Computed values

With rVV10, we obtain for C₂H₅N₃O₃ (Cc, #9) (at p = 1 GPa) (remark: doubtful) a direction-averaged hole mass mh (harmonic mean) of 3.372 mₑ.
Calculations on In₇Ir₂Ca (I4/mmm, #139) with MS-PBEl yield a D(E) averaged from about 0.2 eV below to about 0.2 eV above EF of 0.541 states/eV per atom.
Calculations on CuAg₇ (C2/m, #12) with PET-OMAD-S (machine-learned potential) yield a formation energy per atom of 0.04 eV atom⁻¹.
With PET-OMAD-S (machine-learned potential), we obtain for InSrAs (P6̄m2, #187) a lowest optical phonon frequency at Γ (imaginary shown as negative) of -35.55 cm^-1.
With DFT-PBEsol, we obtain for CdSiP₂ (I4̄2d, #122) a direction-averaged hole mass mh (harmonic mean) of 0.263 mₑ. In the lab, it shows a hole mass of 0.7 m_e (chalcopyrite).
Calculations on 36H-SiC ((0001) biaxial strain, ε = -0.75%) with GFN1-xTB (tight binding) yield an electron effective mass m* of 0.75 mₑ. Experimentally, unstrained SiC (phase not stated) has an electron mass of 0.6 m_e.
With r²SCAN+rVV10, we obtain for GeSb₆S₁₀ (R3̄m, #166) ((0001) biaxial strain, ε = +3%) a cell volume per atom of 24.4 Å^3/atom.
With MACE-MPA-0 (machine-learned potential), we obtain for Ga₃NAs₂ (Imm2, #44) a cell volume per atom of 19.3 Å^3/atom.
With GFN1-xTB (tight binding), we obtain for Al₄InAs₄Sb (I4̄m2, #119) ((001) biaxial strain, ε = +1.6%) a strain energy Es of 1.399 meV atom⁻¹ and an average of the two in-plane principal stresses (tension taken as positive) of 0.562 GPa.
With DFT-r2SCAN, we obtain for BaGa2HfO6 (P4/mmm) a formation energy per atom of -2.47 eV atom⁻¹.
Calculations on Zn₃Ag₄MgCa₂ (P4̄m2, #115) with PET-MAD-S 1.6 (machine-learned potential) yield a bulk modulus B0 of 54 GPa.
With SOGGA11, we obtain for YNiCuZn (R3m) (+1% uniaxial strain along [11-20]) a cell volume per atom of 18.6 Å^3/atom.
With SevenNet-0 (machine-learned potential), we obtain for SnTi₂BaO₆ (P4/mmm, #123) (remark: without LO-TO splitting) an ω_max(Γ) of 641 cm^-1.
With DFT-r2SCAN, we obtain for SnSrSe₂ (P4/mmm, #123) a bulk modulus B0 of 49 GPa.
Calculations on Cu₃As₂O₈ (P1̄, #2) with PBEsol+DMFT (remark: not the ground state) yield a largest screened d-shell local moment in the paramagnetic phase of 0.901 μB and a max. instantaneous d moment of 0.959 μB.
With HLE17, we obtain for Li₄HF₃ (Pm3̄m, #221) (uniaxially strained by -0.75% along [111]) a calculated bandgap of 8.83 eV.
With DFT-r2SCAN, we obtain for Al₄CuIr₃ (I4/mmm, #139) (I4/mmm ordering, 42% unlike pairs) a ρ of 11.65 g/cc, a mean nearest-neighbor separation of 2.575 Å, a cell parameter a of 4.215 Å and a c of 24.02 Å.
With rev-vdW-DF2, we obtain for MoWNb₂Se₈ (Pmm2, #25) a formation energy per atom of -0.73 eV atom⁻¹.
Calculations on PbCoRh₂ (I4/mmm, #139) with SevenNet-l3i5 (machine-learned potential) yield a formation energy per atom of 0.11 eV atom⁻¹.
With DFT-PBEsol, we obtain for BeSb₂ (P2₁/c, #14) (at p = 5 GPa) a direction-averaged hole mass mh (harmonic mean) of 0.246 mₑ.
With AM05, we obtain for AlLaF₆ (Fm3̄m, #225) (remark: doubtful) a direction-averaged hole mass mh (harmonic mean) of 5.573 mₑ.
Calculations on AgPt₄Y (F4̄3m, #216) with PET-OMat-S (machine-learned potential) yield a formation energy per atom of -0.74 eV atom⁻¹.
Calculations on TiNiAl6 (C2) (-2.4% uniaxial strain along [100], other dimensions held) with MEAM (force field) yield a strain energy Es of 5.284 meV atom⁻¹ and a uniaxial normal stress (compression negative) of -4.790 GPa.
Calculations on Cu₂MgF₁₂ (P4̄m2, #115) (at p = 0.5 GPa) with rev-vdW-DF2 yield a cell volume per atom of 13.1 Å^3/atom.
With DFT-PBEsol, we obtain for AlAsO₄ (C2, #5) an energy relative to the ordered C2221 structure of 164.2 meV atom⁻¹.
Calculations on C5H4N2O2 (P21/m) (at 4 GPa) with r²SCAN+D3(BJ) (remark: without LO-TO splitting) yield an ω_max(Γ) of 3336 cm^-1.
With DFT-PBEsol, we obtain for monoclinic NbAlO₄ (C2/m, #12) (uniaxially strained by +1.6% along [010]) a strain energy Es of 2.412 meV atom⁻¹ and a uniaxial normal stress (compression negative) of 4.328 GPa.
Calculations on layered CrLiO₂ (uniaxially strained by +1.6% along [0001]) with WC (remark: not the ground state) yield a net magnetization of 0.75 Bohr magnetons per atom.
Calculations on wurtzite CdSe (P63mc) (-2.4% uniaxial strain along [1-100]) with OFR2 yield a direction-averaged hole mass mh (harmonic mean) of 0.230 mₑ, a strain energy Es of 1.778 meV atom⁻¹ and a uniaxial normal stress (compression negative) of -0.907 GPa. When unstrained CdSe (P63mc) is measured, the hole mass is 0.6 m_e.
Calculations on Zr₂RuN (Immm, #71) with rSCAN (remark: doubtful: it includes the strain energy of another functional's geometry) yield a formation energy per atom of -0.72 eV atom⁻¹.
Calculations on Ga3AlBSb5 (R3m) with DFT-HSE06 yield a D(E) averaged from about 0.2 eV below to about 0.2 eV above EF of 0.026 states/eV per atom.
With DFT-r2SCAN, we obtain for GeP₂ (Pa3̄, #205) a cell parameter a of 5.956 Å, a ρ of 4.230 g/cc and a mean nearest-neighbor separation of 2.252 Å.